HSE06 gives Zr3GeO8 (I-42m) a calculated widest band gap in the vicinity of the Fermi level of 5.767 eV and a calculated HOMO-LUMO energy gap ΔEHL of 5.767 eV.
SevenNet-l3i5 (machine-learned potential) gives a (110) slab of tetragonal CuNiRu₂ (P4/mmm) (9.0 Å thick) a γ_surf of 2.2 J/m^2.
LDA predicts that a (101̄0) slab of trigonal GaIn₂La₃ (P3̄m1) (14.1 Å thick) has a calculated E_gap of 0.0 eV.
r²SCAN+D3(BJ)-ATM gives the (100) surface of MgLaNO (Pca21) (5.7 Å film) a γ_surf of 0.9 J/m^2.
r²SCAN+SOC predicts that a neutral Pt antisite on the In site (Pt_In) in tetragonal In₂ZnPt₉ (P4/mmm) (24-atom supercell) has a D(E) averaged from about 0.4 eV below to about 0.4 eV above EF of 0.812 states/eV per atom.
r²SCAN predicts that a Ge dopant on a P site (Ge_P) (site 1 of 4) in monoclinic Al₂Ga₃NP₄ (Cm) (on 1 of 12 sublattice sites) has a calculated widest band gap in the vicinity of the Fermi level of 0.796 eV and a calculated HOMO-LUMO energy gap ΔEHL of 0.000 eV.
HSE12 predicts that the (100) surface of CoAg3Cu2 (C2/m) (16.4 Å film) (remark: doubtful) has a vacuum work function of 4.2 eV.
r²SCAN+rVV10 predicts that a Cl dopant on a Se site (Cl_Se) (site 2 of 3) in hexagonal GaMnLa₃Se₇ (P6₃) (on 1 of 28 sublattice sites) (remark: not the ground state; doubtful: it includes the strain energy of another functional's geometry) has a substitution energy of 0.1 eV.
r²SCAN gives a (100) slab of tetragonal PtFr₂H₂ (I4/mmm) (8.8 Å thick) a γ_surf of 0.4 J/m^2.
PET-MAD-S 1.6 (machine-learned potential) gives a (100) slab of orthorhombic NiBaO₂ (Cmcm) (5.6 Å thick) a γ_surf of 1.2 J/m^2.
PBEsol+D3(BJ) predicts that a two-dimensional crystal of rhombohedral Ag₂TeCl₆ (R3̄) (layer count 2) has an orientationally averaged effective hole mass (harmonic average) of 2.128 mₑ.
LDA gives a (001)-oriented film of TiSc₄Sb₅ (approx. thickness: 14 Å, orientation: {100} (parent cubic basis), substitution: Y for outermost Sc) a vacuum work function of 4.2 eV.
LDA predicts that a Cd dopant on a Sn site (Cd_Sn) in hexagonal Sn₃Zr₅P (P6₃/mcm) (on 1 of 12 sublattice sites) (remark: doubtful: it includes the strain energy of another functional's geometry) has a substitution energy of 1.5 eV.
r²SCAN predicts that an In dopant on a Ga site (In_Ga) in trigonal Al₃GaN₂P₂ (P3m1) (on 1 of 4 sublattice sites) has a substitution energy of 0.4 eV.
PET-OMat-S (machine-learned potential) predicts that tetragonal InSrBa₂ (I4̄) has a volume per atom of 49 Å³ per atom.
GGA-PBEsol predicts that a (100) slab of tetragonal InAg₂Mg₂ (P4/mbm) (7.5 Å thick) has a γ_surf of 0.9 J/m^2.
vdW-DF2 predicts that monoclinic Al₃Ga₃Zn₂ (C2/m) has a D(E) averaged from about 0.4 eV below to about 0.4 eV above EF of 0.343 states/eV per atom.
GGA-PBEsol predicts that monoclinic Pt₆Rh₃CoLa₂ (C2/m) (remark: not the ground state) has a volume per atom of 17 Å³ per atom.
HSE12 gives a (100) slab of orthorhombic WV₂TiN₂ (Imm2) (3.9 Å thick) (remark: doubtful: it includes the strain energy of another functional's geometry) a γ_surf of 1.8 J/m^2.
HSEsol gives a (112̄0) slab of trigonal Mg₂CaAsSb (P3m1) (11.2 Å thick) a calculated E_gap of 1.5 eV.
HSE06+D3 predicts that a two-dimensional crystal of triclinic NbSe₂Cl₂ (P1̄) (thickness 1 layer) has an IP of 5.9 eV.
r²SCAN predicts that a (010) slab of orthorhombic Ga₃ZnY₄ (Imm2) (8.6 Å thick) has a D(E) averaged from about 0.2 eV below to about 0.2 eV above EF of 0.901 states/eV per atom.
PET-OMAD-S (machine-learned potential) predicts that a Cs dopant on a Ba site (Cs_Ba) (site 1 of 2) in trigonal Ru₂Ba₃NaO₉ (P3̄m1) (on 1 of 6 sublattice sites) has a substitution energy of 3.9 eV.
GGA-PBEsol predicts that the (11-20) surface of RuRh2Pd (R-3m) (5.4 Å film) has a D(E) averaged from about 0.2 eV below to about 0.2 eV above EF of 1.538 states/eV per atom.
GGA-PBEsol gives the (11-20) surface of MgSc2MnO6 (R-3) (5.3 Å film) a calculated E_gap of 1.0 eV.
r²SCAN gives monoclinic ZrCu₂Na₂S₄ (C2/m) a volume per atom of 18 Å³ per atom.
r²SCAN predicts that neutral C at an interstitial site (Cᵢ) in hexagonal SnInNi₆ (P6̄m2) (24-atom supercell, referenced to the pure elements) has a formation energy of -0.1 eV.
r²SCAN predicts that N substituting for C (next to 3 Nb and 1 Si) in TaNb2SiC4 (P3m1) (1 in 16) has a D(E) averaged from about 0.4 eV below to about 0.4 eV above EF of 0.402 states/eV per atom.
r²SCAN gives a (110) slab of tetragonal CuPdV₃ (I4mm) (8.5 Å thick) a vacuum work function of 4.7 eV.
r²SCAN predicts that hexagonal CoNbP (P6̄2m) has a D(E) averaged from about 0.2 eV below to about 0.2 eV above EF of 0.699 states/eV per atom.
r²SCAN predicts that the (110) surface of Ba2Ca3Ag2 (C2/m) (8.4 Å film) has a vacuum work function of 2.5 eV.
r²SCAN+rVV10 gives a neutral missing Sb atom (V_Sb) in trigonal GaNi₄Zr₂Sb (P3̄m1) (32-atom supercell, referenced to the pure elements) a formation energy of 3.4 eV.